1. clean Ru(0001) surface, reaction Ru(EtCp)(dmpd) → C14H19Ru* + H* (by C-H scission; Ru(EtCp)(dmpd) = (2,4-dimethylpentadienyl)(ethylcyclopentadienyl)ruthenium) at a full inhibitor layer of bis(dimethylamino)dimethylsilane (bound by SiMe2(NMe2)2 → SiC6H17N2* + ½ H2; 1.9 per nm²), less one molecule per cell,, surface cell area 1.57 nm², p = 10 Pa: transition-state theory on r2SCAN+rVV10 (remark: not checked against measurements; an unconfirmed saddle; with estimated vibrations) Arrhenius activation energy for reaction from the adsorbed state (250 °C) 0.21 eV, log10 of the prefactor of the reaction from the adsorbed state in s⁻¹ at 250 °C 14.0, log10 of the rate constant from the adsorbed state in s⁻¹ at 250 °C 12.0, log10 of the backward rate constant (s⁻¹) at 250 °C 5.0, base-10 logarithm of the reactive sticking coefficient, 250 °C 0.0
2. V + I system (two neutral atoms in free space), head-on impact, CM-frame energies, lowest electronic state obtained: scalar-relativistic r2SCAN (remark: not checked against measurements) r_min at 300 eV 0.870 Å, r_min at 1000 eV 0.615 Å, r_min at 3000 eV 0.4331 Å